An O atom (bonded to 2 In and 1 Ga; 3.11 Å from the defect) at interstitial H (charge -1; as H on metal; nearest metals In at 1.9 Å, In at 1.9 Å, In at 2.8 Å, Ga at 3.0 Å and Ga at 3.1 Å) in amorphous In-Ga-Zn oxide (In:Ga:Zn = 2:3:1) was studied in LAK on r²SCAN geometries (remark: such values missed their lab check; a learned potential made the glass; usually not the lowest form at this charge; includes a lasting rearrangement of the glass), where its quadrupole coupling C_Q of ¹⁷O equals 4.72 MHz.

Within r²SCAN, an O atom (bonded to 4 In; 3.00 Å from the defect) at interstitial H (charge +1; as a hydroxyl; nearest metals In at 2.6 Å, Zn at 2.6 Å, In at 2.6 Å, In at 2.7 Å and In at 3.2 Å) in amorphous In-Zn oxide (In:Zn = 1:1) (remark: such values missed their lab check; a learned potential made the glass) is found to have a quadrupole coupling C_Q of ¹⁷O of 1.49 MHz and a field-gradient asymmetry η of 0.73.

An O atom (bonded to 2 In and 1 Ga; 3.63 Å from the defect) at an O vacancy (charge +2; the missing O was bonded to 4 In; nearest metals In at 2.2 Å, In at 2.4 Å, In at 2.5 Å, In at 2.5 Å and In at 3.0 Å) in amorphous multicomponent oxide with In, Ga and Zn cations in a mole ratio of 3:2:1 was studied in r²SCAN (remark: such values missed their lab check; a learned potential made the glass; the sign means little, as η is near 1), where its quadrupole coupling C_Q of ¹⁷O equals 5.37 MHz and its field-gradient asymmetry η equals 0.91.

Within LAK on r²SCAN geometries, an O atom (bonded to 3 Ga; 3.00 Å from the defect) at an O vacancy (charge +2; the missing O was bonded to 3 Ga; nearest metals Ga at 1.5 Å, Ga at 2.0 Å, Ga at 2.8 Å, Ga at 3.0 Å and Ga at 3.4 Å) in amorphous GaZnO_x (Ga/Zn = 5/1) (remark: such values missed their lab check; a learned potential made the glass) is found to have a quadrupole coupling C_Q of ¹⁷O of 5.84 MHz.

Within r²SCAN, an O atom (bonded to 1 In, 1 Ga and 2 Zn; 2.64 Å from the defect) at an O vacancy holding one H (charge -1; as H on metal; the missing O was bonded to 3 In and 1 Zn; nearest metals In at 2.0 Å, Zn at 2.4 Å, In at 2.4 Å, In at 2.5 Å and Zn at 2.9 Å) in amorphous multicomponent oxide with In, Ga and Zn cations in a mole ratio of 2:1:3 (remark: such values missed their lab check; a learned potential made the glass; metals trap two of the electrons, and in HSE06 such forms are almost never as stable as charge +1; includes a lasting rearrangement of the glass) is found to have a quadrupole coupling C_Q of ¹⁷O of 1.53 MHz and a field-gradient asymmetry η of 0.89.

Within LAK on r²SCAN geometries, an O atom (bonded to 2 In, 1 Ga and 1 Zn; 3.00 Å from the defect) at an O vacancy holding two H (charge +2; as one H on metal and a hydroxyl; the missing O was bonded to 1 In, 2 Ga and 1 Zn; nearest metals Ga at 1.7 Å, Zn at 2.0 Å, In at 2.2 Å, Ga at 2.9 Å and In at 3.8 Å) in amorphous multicomponent oxide with In, Ga and Zn cations in a mole ratio of 2:1:1 (remark: such values missed their lab check; a learned potential made the glass; the sign means little, as η is near 1) is found to have a quadrupole coupling C_Q of ¹⁷O of -2.46 MHz.

Within r²SCAN with semicore states, an O atom (bonded to 2 In and 2 Ga at 1.92 to 2.52 Å) in amorphous In-Ga oxide (In:Ga = 2:1) (defect-free, quenched sample 6) (remark: such values missed their lab check; a learned potential made the glass) is found to have a quadrupole coupling C_Q of ¹⁷O of 3.00 MHz.

Within HSE06 on r²SCAN geometries, an O atom (bonded to 2 Ga and 1 Zn; 2.96 Å from the defect) at an O vacancy holding one H (charge -1; as H on metal; the missing O was bonded to 1 Ga and 2 Zn; nearest metals Ga at 1.7 Å, Zn at 2.0 Å, Zn at 2.3 Å, Zn at 2.8 Å and Ga at 3.6 Å) in amorphous GaZnO_x (Ga/Zn = 1/1) (remark: such values missed their lab check; a learned potential made the glass; it may ionize in a larger cell; metals trap two of the electrons) is found to have a quadrupole coupling C_Q of ¹⁷O of 4.88 MHz.

An O atom (bonded to 1 In and 2 Ga; 3.55 Å from the defect) at interstitial H (charge -1; as a hydroxyl; nearest metals Zn at 2.4 Å, Zn at 2.5 Å, Zn at 2.5 Å, Ga at 2.5 Å and Zn at 2.9 Å) in amorphous multicomponent oxide with In, Ga and Zn cations in a mole ratio of 1:1:2 was studied in r²SCAN (remark: such values missed their lab check; a learned potential made the glass; it may ionize in a larger cell; metals trap two of the electrons, and in HSE06 such forms are almost never as stable as charge +1), where its quadrupole coupling C_Q of ¹⁷O equals 5.21 MHz and its field-gradient asymmetry η equals 0.54.

Within LAK on r²SCAN geometries, an O atom (bonded to 4 Ga; 3.67 Å from the defect) at interstitial H (charge -1; as a hydroxyl; nearest metals Zn at 2.3 Å, Ga at 2.3 Å, In at 2.5 Å, Ga at 2.8 Å and Ga at 3.0 Å) in amorphous In-Ga-Zn oxide (In:Ga:Zn = 1:4:1) (remark: such values missed their lab check; a learned potential made the glass; metals trap two of the electrons, and in HSE06 such forms are almost never as stable as charge +1) is found to have a quadrupole coupling C_Q of ¹⁷O of 1.95 MHz.

Within LAK on r²SCAN geometries, an O atom (neighbours Ga at 1.81 Å (which has 4 O), Zn at 2.01 Å (3 O), In at 2.43 Å (6 O), In at 2.51 Å (6 O); 3.15 Å from the defect) at an O vacancy (charge 0; the missing O was bonded to 3 In and 1 Zn; nearest metals In at 1.7 Å, Zn at 1.8 Å, In at 2.1 Å, In at 2.6 Å and Zn at 3.5 Å) in amorphous In-Ga-Zn oxide (In:Ga:Zn = 2:1:2) (remark: such values missed their lab check; a learned potential made the glass) is found to have a quadrupole coupling C_Q of ¹⁷O of -2.77 MHz and a field-gradient asymmetry η of 0.70.

Within r²SCAN, an O atom (bonded to 3 In and 1 Zn; 3.21 Å from the defect) at interstitial H (charge -1; as a hydroxyl; nearest metals Zn at 2.3 Å, In at 2.5 Å, Ga at 2.8 Å, In at 3.0 Å and Zn at 3.2 Å) in amorphous multicomponent oxide with In, Ga and Zn cations in a mole ratio of 5:1:6 (remark: such values missed their lab check; a learned potential made the glass; it may ionize in a larger cell; metals trap two of the electrons, and in HSE06 such forms are almost never as stable as charge +1; includes a lasting rearrangement of the glass) is found to have a quadrupole coupling C_Q of ¹⁷O of 2.42 MHz and a field-gradient asymmetry η of 0.40.

An O atom (bonded to 2 In and 1 Ga; 2.87 Å from the defect) at an O vacancy holding two H (charge +2; as one H on metal and a hydroxyl; the missing O was bonded to 3 Ga; nearest metals Ga at 1.9 Å, Ga at 2.0 Å, Ga at 2.4 Å, In at 3.3 Å and Ga at 3.3 Å) in amorphous In-Ga oxide (In:Ga = 1:1) was studied in HSE06 on r²SCAN geometries (remark: such values missed their lab check; a learned potential made the glass), where its quadrupole coupling C_Q of ¹⁷O equals 6.48 MHz.

An O atom (bonded to 2 In and 2 Zn; 2.88 Å from the defect) at an O vacancy holding one H (charge +1; as H on metal; the missing O was bonded to 3 In and 1 Zn; nearest metals In at 2.0 Å, Zn at 2.2 Å, In at 2.2 Å, In at 2.7 Å and Zn at 3.3 Å) in amorphous In-Zn oxide (In:Zn = 2:1) was studied in r²SCAN (remark: such values missed their lab check; a learned potential made the glass), where its quadrupole coupling C_Q of ¹⁷O equals 3.16 MHz and its field-gradient asymmetry η equals 0.60.

An O atom (bonded to 3 In at 2.05 to 2.15 Å) in amorphous InGaO_x (In/Ga = 1/2) (defect-free, quenched sample 8) was studied in LAK on r²SCAN geometries (remark: such values missed their lab check; a learned potential made the glass), where its quadrupole coupling C_Q of ¹⁷O equals 5.44 MHz.

Within r²SCAN, an O atom (bonded to 4 In and 1 Zn; 3.08 Å from the defect) at an O vacancy holding one H (charge +1; as H on metal; the missing O was bonded to 2 In and 2 Zn; nearest metals In at 1.9 Å, Zn at 2.0 Å, Zn at 2.4 Å, In at 2.6 Å and Ga at 3.5 Å) in amorphous multicomponent oxide with In, Ga and Zn cations in a mole ratio of 5:1:3 (remark: such values missed their lab check; a learned potential made the glass) is found to have a quadrupole coupling C_Q of ¹⁷O of -2.23 MHz and a field-gradient asymmetry η of 0.62.

Within r²SCAN with semicore states, an O atom (bonded to 1 Ga and 2 Zn at 1.83 to 1.96 Å) in amorphous GaZnO_x (Ga/Zn = 1/2) (defect-free, quenched sample 3) (remark: such values missed their lab check; a learned potential made the glass) is found to have a quadrupole coupling C_Q of ¹⁷O of 4.42 MHz.

An O atom (bonded to 4 Zn; 3.93 Å from the defect) at interstitial H (charge -1; as a hydroxyl; nearest metals Zn at 2.3 Å, Zn at 2.4 Å, Zn at 2.5 Å, Ga at 2.5 Å and Zn at 2.7 Å) in amorphous GaZnO_x (Ga/Zn = 1/5) was studied in r²SCAN (remark: such values missed their lab check; a learned potential made the glass; metals trap two of the electrons, and in HSE06 such forms are almost never as stable as charge +1; includes a lasting rearrangement of the glass), where its quadrupole coupling C_Q of ¹⁷O equals -1.77 MHz and its field-gradient asymmetry η equals 0.66.

An O atom (bonded to 3 Ga at 1.86 to 1.93 Å) in amorphous Ga-Zn oxide (Ga:Zn = 2:1) (defect-free, quenched sample 6) was studied in LAK on r²SCAN geometries (remark: such values missed their lab check; a learned potential made the glass), where its quadrupole coupling C_Q of ¹⁷O equals 4.88 MHz.

An O atom (bonded to 3 Ga at 1.82 to 1.95 Å) (the lower in coupling of 2 such) in amorphous Ga2O3 (defect-free, quenched sample 8) was studied in LAK on r²SCAN geometries (remark: such values missed their lab check; a learned potential made the glass), where its quadrupole coupling C_Q of ¹⁷O equals 4.44 MHz.

An O atom (bonded to 5 Zn; 3.41 Å from the defect) at an O vacancy with one H 2.3 Å away (charge -1; as H on metal; the missing O was bonded to 1 In and 4 Zn; the metals nearest to the vacant site are Zn at 1.5 Å, Zn at 1.7 Å, Zn at 2.0 Å, Zn at 2.4 Å and In at 2.4 Å) in amorphous InZnO_x (In/Zn = 1/5) was studied in HSE06 on r²SCAN geometries (remark: such values missed their lab check; a learned potential made the glass; it may ionize in a larger cell; metals trap two of the electrons, and in HSE06 such forms are almost never as stable as charge +1), where its quadrupole coupling C_Q of ¹⁷O equals -0.96 MHz.

Within LAK on r²SCAN geometries, an O atom (bonded to 3 In and 1 Ga; 3.99 Å from the defect) at interstitial H (charge +1; as a hydroxyl; nearest metals In at 2.5 Å, Ga at 2.6 Å, Zn at 2.6 Å, In at 2.6 Å and In at 2.7 Å) in amorphous multicomponent oxide with In, Ga and Zn cations in a mole ratio of 3:1:1 (remark: such values missed their lab check; a learned potential made the glass) is found to have a quadrupole coupling C_Q of ¹⁷O of 1.34 MHz.

Within r²SCAN, an O atom (bonded to 1 In and 3 Zn; 3.43 Å from the defect) at an O vacancy with one H 2.4 Å away (charge -1; as H on metal; the missing O was bonded to 2 In and 2 Zn; the metals nearest to the vacant site are In at 1.8 Å, Zn at 2.2 Å, In at 2.4 Å, Zn at 2.4 Å and Zn at 3.5 Å) in amorphous InZnO_x (In/Zn = 1/2) (remark: such values missed their lab check; a learned potential made the glass; it may ionize in a larger cell; metals trap two of the electrons, and in HSE06 such forms are almost never as stable as charge +1) is found to have a quadrupole coupling C_Q of ¹⁷O of 1.88 MHz and a field-gradient asymmetry η of 0.75.

An O atom (bonded to 1 Ga and 2 Zn; 2.78 Å from the defect) at an O vacancy holding one H (charge -1; as H on metal; the missing O was bonded to 2 In and 2 Zn; nearest metals In at 1.7 Å, In at 2.1 Å, Zn at 2.3 Å, Zn at 2.3 Å and In at 3.2 Å) in amorphous multicomponent oxide with In, Ga and Zn cations in a mole ratio of 4:2:3 was studied in r²SCAN (remark: such values missed their lab check; a learned potential made the glass; metals trap two of the electrons, and in HSE06 such forms are almost never as stable as charge +1), where its quadrupole coupling C_Q of ¹⁷O equals 5.28 MHz and its field-gradient asymmetry η equals 0.82.